When a surface Al atom (bonded to F and 3 O, and to F of the adsorbate; 1.3 Å below the adsorbate-free surface's top heavy atom) beside reacted XeF2 (split into Xe (with no bond to the surface) and 2 × F (on Al)) on amorphous Al<sub>2</sub>O<sub>3</sub> bearing 7.2 fluorine atoms per square nanometer (surface coverage 0.90 nm⁻²) is calculated with PBEsol ΔSCF on r²SCAN+rVV10 geometries (remark: its lab check passed, but had no case like this; one small patch, and a learned potential made the glass; the surface is metastable, as it has a lower form; its calibration, in a metal, may not carry over; other products may be lower), the aluminum 2p3/2 ionisation energy referred to the adsorbate-free surface's vacuum level after calibration against a single measured line is 81.26 eV.